Simulation summary

| Compound | Symmetry | Method | Electronic DOS in a window of about ±0.4 eV centered on the Fermi energy [states/eV per atom] |
|---|---|---|---|
| TaWN$_2$ | Pmm2, #25 | rSCAN | 0.371 |